DFT results

Sc5Pd2 [Cccm, #66]
functional: DFT (r2SCAN)
permittivity at 633 nm (ε1): -3.1
permittivity at 633 nm (ε2): 17

SiBiP [Pc, #7]
functional: r2SCAN+rVV10
permittivity at 633 nm (ε1): 9.8
permittivity at 633 nm (ε2): 4.1

SrMg2Pt3 [P6/mmm]
functional: DFT (r2SCAN)
permittivity at 633 nm (ε1): -9.3
permittivity at 633 nm (ε2): 16

HfGa2 [Imma, #74]
functional: DFT (r2SCAN)
permittivity at 633 nm (ε1): 6.8
permittivity at 633 nm (ε2): 27

Y2CuIn [P4/mmm, #123]
functional: DFT (r2SCAN)
permittivity at 633 nm (ε1): 0.61
permittivity at 633 nm (ε2): 18

spinel CuCo2Se4 [Fd-3m, #227]
functional: DFT (r2SCAN)
permittivity at 633 nm (ε1): 6.9
permittivity at 633 nm (ε2): 16

Sr2InGa2 [C2/m, #12]
functional: DFT (r2SCAN)
permittivity at 633 nm (ε1): 3.1
permittivity at 633 nm (ε2): 23

Ru2MnAl [Fm-3m, #225]
functional: DFT (r2SCAN)
permittivity at 633 nm (ε1): 3.4
permittivity at 633 nm (ε2): 31

Sc5HfAl6 [Immm, #71]
functional: DFT (r2SCAN)
permittivity at 633 nm (ε1): -0.19
permittivity at 633 nm (ε2): 30

Ti2Nb6Mo [P-1]
functional: DFT (r2SCAN)
permittivity at 633 nm (ε1): -4.8
permittivity at 633 nm (ε2): 18

LaRhAg2 [I4/mmm, #139]
functional: DFT (r2SCAN)
permittivity at 633 nm (ε1): 14
permittivity at 633 nm (ε2): 17

La2Pt15Ag2 [R-3m]
functional: DFT (r2SCAN)
permittivity at 633 nm (ε1): -6.7
permittivity at 633 nm (ε2): 20

TiNb3 [P4/mmm, #123]
functional: DFT (r2SCAN)
permittivity at 633 nm (ε1): -6.0
permittivity at 633 nm (ε2): 13

Y3HfAs4 [Cmmm]
functional: DFT (r2SCAN)
permittivity at 633 nm (ε1): 9.9
permittivity at 633 nm (ε2): 8.1

Ce2Ni2In [P4/mbm, #127]
functional: DFT (r2SCAN)
permittivity at 633 nm (ε1): 0.64
permittivity at 633 nm (ε2): 21

Sr2Ir4GeSb3 [P-4m2]
functional: DFT (r2SCAN)
permittivity at 633 nm (ε1): -2.9
permittivity at 633 nm (ε2): 11